First-principles data

trigonal titanium molybdenum gallium carbide (TiMo3Ga2C2) (P3m1), (11-20) surface plane, 7.6-Å-thick slab by r2SCAN+D3(BJ)-ATM => work function 3.86 eV
tetragonal Nb-Pd-Bi compound Nb2Pd9Bi (P4/mmm), neutral V_Pd center (site 4 of 4), calculated in a cell of 24 atoms by DFT-r2SCAN => average outward movement of the atoms coordinating the defect site -0.026 angstrom, greatest distance moved by any host atom 0.258 angstrom
tetragonal AgCuZnGeTe4 (I-4) by DFT-PBEsol => density of electronic states g(E) within roughly 0.4 eV on either side of the Fermi level 0.197 states/eV per atom, shear modulus (VRH average) 19.26 GPa, Young's modulus (Voigt–Reuss–Hill average) 51.47 GPa, C11 69.22 GPa, C12 43.12 GPa, C13 44.78 GPa
tetragonal Fe-Ir-Pt-Al compound Fe6IrPtAl8 (I4/mmm) by DFT-PBEsol => crystal density 8.072 g/cm^3, average nearest-neighbor distance 2.483 angstrom, lattice parameter a 5.788 angstrom, unit-cell edge length c 11.52 angstrom, average distance from Pt to its 8 nearest neighbors 2.560 angstrom, average distance from Ir to its 8 nearest neighbors 2.525 angstrom